First-principles data

## pristine surface of amorphous InGaZnO4, F atom (in ClF2; bonded to Cl) of reacted ClF3 (split into ClF2 (on In and O) and F (on Zn)), surface concentration Γ = 0.86 nm⁻²
r2SCAN on r2SCAN+rVV10 geometries results
remark: one small patch, and a learned potential made the glass; other products may be lower
initial-state Bader charge of F (no core hole): -0.44 e

## amorphous mixed oxide of indium, gallium and zinc in the atomic proportions 4:1:1, O atom (bonded to 2 In, 1 Ga and 1 Zn; 2.70 Å from the defect) at an O vacancy (charge +2; the missing O was bonded to 3 In and 1 Ga; nearest metals In at 2.2 Å, In at 2.3 Å, In at 2.4 Å, Ga at 2.4 Å and In at 3.1 Å)
HSE06 on r2SCAN geometries results
remark: such values missed their lab check; a learned potential made the glass
¹⁷O quadrupolar coupling constant C_Q: -2.47 MHz

## the gas-phase ion-pair formation e⁻ + Ni(OH)(acac) → Ni(OH)⁺ + acac⁻ + e⁻, acac: acetylacetonato
ωB97M-V//ωB97X-D3(BJ) results
remark: not checked against measurements
thermodynamic threshold energy at 0 K: 9.78 eV

## ZrO2 (polar orthorhombic, Pca2_1) co-doped with Y on 12.5% and Ti on 6.25% of cation sites, with charge-compensating vacancies on 3.12% of the O sublattice, zero pressure, single Zr26Y4Ti2O62 SQS realization, lowest switching path found with all atoms free to move independently, 32 f.u.
r2SCAN+rVV10 results
remark: the polar phase is strongly distorted
transition-state cell volume normalised by the number of cation sites: 34.32 Å3
computed Eg (at the transition state): 3.38 eV

## gas-phase reaction MoO2Br → MoOBr + O
r2SCAN+rVV10//PBE0-D3(BJ) results
remark: not checked against measurements
reaction enthalpy ΔrH at T = 298 K: 634.2 kJ/mol

## NO adsorbate on TiN(111) capped with a saturated NH layer in place of the next N layer, associative (non-dissociative) adsorption at 1.08 nm⁻²
rev-vdW-DF2 results
remark: not checked against measurements; an idealized termination; a bond of the surface opens
adsorption energy, defined as E(adsorbate/surface) − E(surface) − E(free adsorbate): -0.13 eV

## gas-phase dissociative ionization e⁻ + SnMe3(tBu) → SnMe3⁺ + tBu + 2 e⁻
PBE0-D3(BJ)//ωB97X-D3(BJ) results
remark: not checked against measurements
thermodynamic threshold energy at 0 K: 8.71 eV

## dissociative electron ionisation of an isolated SbFCl2 molecule into SbFCl⁺, atomic chlorine and 2 outgoing electrons
ωB97M-V//ωB97X-D3(BJ) results
remark: not checked against measurements
thermodynamic threshold energy at 0 K: 11.93 eV

## hydroxylated α-cristobalite SiO2(101) with 4.9 single silanols per nm², etch step (*O)2SiF2 + H2O(g) → (*O)SiF2(OH) + *OH (H2O breaking the Si-O back bond; once the site has reacted with 1 HF), 1.63 nm² slab cell
rev-vdW-DF2//r2SCAN+rVV10 results
remark: not checked against measurements
adsorption energy of the reactant in the initial state, negative when bound: -0.66 eV
reaction energy referenced to the separated reactants: -0.14 eV
reaction energy from the separated reactants to the product, at the best site found: -0.26 eV

## Si3N4 (trisilicon tetranitride) in No. 176, β-Si3N4 type, pure shear stress on the (11-20) plane in the [0001] direction
r2SCAN meta-GGA results
min. optical phonon freq. (Γ point, 26.2% shear strain, imaginary if < 0): 5.60 THz

## the gas-phase dissociation IrCp(CO)(N2) → Ir(CO)(N2) + Cp
ωB97M-V//ωB97X-D3(BJ) results
remark: not checked against measurements
bond cleavage energy at 0 K: 3.38 eV

## O-precovered Mo(110) (8.0 × 10¹⁴ O cm⁻²): H2* → 2 H*, slab cell with a surface area of 1.12 nm²
rev-vdW-DF2 results
remark: not checked against measurements
ΔE_rxn (species adsorbed separately): -0.83 eV

## the gas-phase ion-pair formation e⁻ + NbOBr → NbO⁺ + Br⁻ + e⁻
ωB97M-V//ωB97X-D3(BJ) results
remark: not checked against measurements
thermodynamic threshold energy at 0 K: 7.62 eV

## gas-phase dissociative electron attachment e⁻ + Hf(OMe)3 → Hf(OMe)2 + OCH3⁻
ωB97M-V//ωB97X-D3(BJ) results
remark: not checked against measurements
thermodynamic threshold energy at 0 K: 3.25 eV

## bare Ru(0001) slab, C atom (in C4O4W; bonded to O and W; one of 2 alike) of the adsorbed product of the step W(CO)5* → W(CO)4* + CO* (earlier: W(CO)6 dissociates at its bond to CO), surface concentration Γ = 0.99 nm⁻²
r2SCAN+rVV10 results
remark: the product may have lower forms
bond distance R(C–O): 1.14 Å
bond distance R(C–W): 2.02 Å
Δz above the uppermost heavy atom of the adsorbate-free surface: 3.9 Å

## trigonally bonded (sp²) a-BN, one Xe atom
PBE0-D3(BJ) on r2SCAN+rVV10 geometries results
remark: not checked against measurements; the glass is a bond-switching model
E_sol (most stable site, vs. free gas, < 0 if bound, median of 5 cells): -0.14 eV

## t-HfO2 (101) slab in vacuum (P42/nmc, 6 cation layers), indexed on a 3.6 × 3.6 × 5.2 Å cell, bare, doped with 1 N for O and 1 F for O per 45 Å² cell, dopants in the second cation layer
PBEsol on r2SCAN+rVV10 geometries results
remark: the same calculation in r2SCAN+rVV10 missed its lab check; includes the doped film's leaving its phase; the doped film is only metastable with the dopants in the middle
dopant segregation energy ΔE_seg from the middle of the film (negative when favoured): -1.056 eV per N

## free pair of neutral arsenic and silver atoms, classical trajectories on the repulsive branch of the lowest potential curve found, Ag impinging on stationary As, laboratory impact energy
scalar-relativistic r2SCAN results
remark: not checked against measurements
nuclear stopping cross-section εn at an incident energy of 244 eV: 526 eV Å²
nuclear stopping cross-section εn at an incident energy of 732 eV: 1030 eV Å²
nuclear stopping cross-section εn at an incident energy of 2440 eV: 1890 eV Å²
nuclear stopping cross-section εn at an incident energy of 7319 eV: 2980 eV Å²

## hydroxyl-covered α-Al2O3(0001) surface bearing 15.3 bridging OH groups nm⁻², reaction OH* + aniline → NHPh* + H2O (surface group's replacement), in-plane supercell area 1.37 nm²
r2SCAN+rVV10 results
remark: not checked against measurements
ΔE_ads before reaction (negative if bound): -0.72 eV
reaction energy for the lowest-energy site found, between separated reactants and separated products: 0.76 eV

## polar orthorhombic (Pca21) HfO2 with Ce on 6.25% of the cation sites, with the dopants filling adjacent cation planes in turn, normal to the polar phase's b axis, stress-free, Hf30Ce2O64 cell
r2SCAN+rVV10 results
remark: not checked against measurements
mean optical dielectric constant: 4.88

## free pair of neutral tungsten and rhenium atoms, lowest-energy electronic solution found, classical scattering integral over the repulsive part of the pair potential, energy as ECM
scalar-relativistic r2SCAN results
remark: not checked against measurements
cross section for momentum transfer at an energy of 100 eV: 4.97 Å²
cross section for momentum transfer at an energy of 300 eV: 3.46 Å²
cross section for momentum transfer at an energy of 1000 eV: 2.13 Å²
cross section for momentum transfer at an energy of 3000 eV: 1.27 Å²

## amorphous mixed oxide of indium, gallium and zinc in the atomic proportions 2:2:1, Ga atom (bonded to 5 O at 1.88 to 2.02 Å), pristine, quenched model 5
r2SCAN with semicore states results
remark: such values missed their lab check; a learned potential made the glass
⁷¹Ga C_Q: -11.7 MHz

## Si(100)-(2×1):H with H–Si–Si–H dimers, C atom (in C13H17HfO; bonded to 3 H and C; 3.8 Å above the adsorbate-free surface's top heavy atom) of the adsorbed product of the step Si-H* + Hf(MeCp)2Me(OMe) → Si-Hf(MeCp)2(OMe)* + CH4, surface concentration Γ = 0.85 nm⁻²
HSE06 ΔSCF on r2SCAN+rVV10 geometries results
remark: not checked against measurements; the product may have lower forms
core-level C 1s binding-energy shift (relative to C bonded to 3 H and C in gaseous Hf(MeCp)2Me(OMe)): -0.29 eV

## aqueous-phase [Al(C4H3O6)(H2O)3], octahedral, singlet, ligand bound by 1 alcohol O and 2 carboxyl O, protonated at alcohol O; ligand, in any protonation state: L-tartrate
ωB97M-V/SMD//B3LYP-D4 with 12 explicit outer waters results
total outer-water charge (IAO): 0.34 e

## Cu(111) (clean surface), reaction [CHO2]* + HfCp(NMe2)3 → NMe2* + [CHO2]Hf(C5H5)(NMe2)2* (HfCp(NMe2)3 = (cyclopentadienyl)tris(dimethylamido)hafnium) at a full inhibitor layer of HCOOH (bound by HCOOH → CHO2* + ½ H2; 6.7 per nm²), in-plane cell area 1.48 nm²
r2SCAN+rVV10 results
remark: not checked against measurements; a lower path may exist; a surface atom is drawn up, over an unknown barrier; an unconfirmed saddle
transition-state energy relative to the separated reactants: 0.85 eV
energy barrier with respect to the adsorbed state: 1.80 eV

## amorphous mixed oxide of indium, gallium and zinc in the atomic proportions 1:1:4, O atom (bonded to 1 Ga and 3 Zn; 3.62 Å from the defect) at interstitial H (charge -1; as a hydroxyl; nearest metals Zn at 2.5 Å, Zn at 2.5 Å, Zn at 2.5 Å, Zn at 2.6 Å and Zn at 3.1 Å)
LAK on r2SCAN geometries results
remark: such values missed their lab check; a learned potential made the glass; metals trap two of the electrons, and in HSE06 such forms are almost never as stable as charge +1
¹⁷O quadrupolar coupling constant C_Q: 1.89 MHz

## N2 interstitial in amorphous In-Zn oxide with a cation ratio of In:Zn = 1:2, adjacent to a void, where the 0 charge state is an intact N2 molecule with one N coordinated to no cation and the other to In at 2.45 Å, EF at the conduction band edge, with respect to gaseous N2
HSE06 (relaxed in HSE06) results
remark: a learned potential made the glass; not checked against measurements; without dispersion; one site in one model
formation energy in charge state 0: 1.60 eV

## perovskite SrTiO3 supercell of 8 formula units with 2 Ti replaced by Y and 1 O removed, lowest-energy configuration found, zero stress, space group P1, pseudocubic axes a ≤ b ≤ c, single-domain response at 0 K and constant strain
r2SCAN+rVV10 with PBEsol's Born charges and ε∞ results
remark: this method missed its lab check; the cell is polar, so this may be a frozen ferroelectric's response; omits the quantum motion that keeps real SrTiO3 non-polar
ΔD/(ε0 ΔE) along b between E = ±1 MV/cm: 35.0
ΔPb at 1 MV/cm (stiffer polarity): 2.76 μC/cm²
volumetric capacitive energy density at 1 MV cm⁻¹ along b, for the field sign giving the smaller induced polarization: 1.36 J/cm³
induced polarisation along the b axis at 1 MV/cm (softer polarity): 3.27 μC/cm²
energy stored per unit volume in a 1 MV/cm field along the softer of the ±b directions: 1.70 J/cm³

## Pb2ZrTiO6 (lead zirconate titanate 50/50) in No. 160, point defect F_i
r2SCAN meta-GGA results
remark: the guest may have taken a host atom's site
Q_Bader(F), q = +1: -0.82 e

## As dangling bond (backed by one Al, one Ga and one In) with added H near the interface of Al2O3 on As-terminated In0.5Ga0.5As(001), depth 0.8 Å in In0.5Ga0.5As from interface 2, between its lower As-terminated (001) face and Al2O3
r2SCAN meta-GGA results
remark: one site in one model; the carrier is trapped on other atoms nearby; a lower structure may be missing; not checked against measurements
Eb(H) at constant q = 0 (vs. free H atom, Eb > 0 means bound): 2.71 eV

## gas-phase Ni(N2)⁺ production via e⁻ + Ni(CO)(N2) → Ni(N2)⁺ + CO + 2e⁻
CCSD(T)//ωB97X-D3(BJ) results
remark: not checked against measurements; a large triples correction
thermodynamic threshold energy at 0 K: 9.55 eV

## post-reaction complex of the ligand exchange Ga(CH3)3 + BH3 → GaH(CH3)2 + BH2CH3 in the gas phase, calculated as a singlet
ωB97X-D3(BJ) results
entropy difference ΔS vs. free reactants (298 K, 1 bar): -152.9 J/(mol K)
d(Ga–B) of the additional bond between the reactants: 2.22 Å
Mayer bond order of the extra gallium–boron bond connecting the two reactant fragments: 0.32
d(Ga–H) of the additional bond between the reactants: 1.78 Å
Mayer bond order of the extra gallium–hydrogen bond connecting the two reactant fragments: 0.42
Hirshfeld group charge Q of the atoms originating from the first reactant: 0.17 e